compound  space group  case  functional  remark  result
Sc3HfPd4  R-3m  (11-20) surface, 6.9 Å film  mTASK  -  density of states within about 0.2 eV of the Fermi level 0.529 states/eV per atom
Mn5Si3-type Zr5Si3  P63/mcm, no. 193  silicon-site tin (SnSi), 1 in every 12 substituted  HISS  -  density of states within about 0.4 eV of the Fermi level 0.364 states/eV per atom
wolframite-type NiMoO4  P2/c  (001) surface, 9.7 Å film  LDA  not the ground state  magnetic moment 0.3 μB/atom
Y3PtZn3Si2  P-62m  (10-10) surface, 5.9 Å film  r2SCAN+D3(BJ)-ATM  -  surface energy 1.7 J/m2
Fe7Si  I4/mmm, no. 139  -  PBEsol  -  density of states within about 0.2 eV of the Fermi level 0.932 states/eV per atom; spin polarisation near the Fermi level 25.83 %; shear modulus (Hill average) 106.3 GPa; Young's modulus (Hill average) 273.4 GPa; elastic constant C11 381.3 GPa; elastic constant C12 71.52 GPa
Cs2TlSb  Imm2, no. 44  (100) slab, 9.2 Å thick film  HSE06  -  calculated smallest direct gap 1.188 eV
half-Heusler LiGaSi  -  (110) slab, 4.1 Å thick film  r2SCAN  -  electron affinity 3.3 eV
CoCuSn4  R-3m, no. 166  (11-20) slab, 8.8 Å thick film  r2SCAN+rVV10  -  calculated band gap 0.0 eV
HgZn4S3Se2  Imm2  (100) surface, 7.9 Å film  PBEsol  -  ionization potential 5.6 eV
Sr2GeO4  I4/mmm, no. 139  -  vdW-DF3-opt2  -  calculated band gap 2.8 eV
FePt3Ni3  R3m  (11-20) surface, 4.0 Å film  PBEsol  -  density of states within about 0.2 eV of the Fermi level 1.455 states/eV per atom; spin polarisation near the Fermi level -61.46 %; largest spin moment on one atom 2.994 μB
Ag2MnI4  P-42m, no. 111  manganese-site copper (CuMn), 1 in every 4 substituted  optPBE-vdW  -  largest spin moment on one atom 4.210 μB
Sr2Cu2SSeF2  P4mm, no. 99  neutral sulfur-on-copper antisite (SCu), 32-atom supercell  PBEsol  doubtful: the moment doesn't fit the electron count, so bands are partly filled on this k-mesh  net spin moment of the cell 0.831 μB; largest spin moment on one atom 0.132 μB
AlBiS2  R-3m  -  r2SCAN  -  formation energy -0.9 eV/atom
In2Ga3PAs4  Cm, no. 8  neutral arsenic vacancy (VAs) (next to 2 Ga and 2 In), 30-atom cell, μi = μi(pure element)  SevenNet-0+D3(BJ) (machine-learned potential)  -  formation energy 1.9 eV
Ta6GaSb  Pm-3, no. 200  tantalum-site scandium (ScTa), 1 in every 24 substituted  r2SCAN  -  lattice constant a 5.235 Å; mean distance from the doped site to its 14 nearest neighbours 3.084 Å; change in volume per atom 0.690 %